DFT results

Compound, System, Method, Remark, Stable charge across the gap of amorphous InGaZnO4 [e]
O vacancy with added H and F near the a-SiO2/a-InGaZnO4 interface (model 2), 3.2 Å into the amorphous InGaZnO4 from interface 1, HISS, one site in one model; shallow levels aren't counted, 2
V_O + 2 F near the a-Al2O3/a-InGaZnO4 interface, 1.6 Å into the amorphous InGaZnO4 from interface 2, HSE06, one site in one model; shallow levels aren't counted, 0.00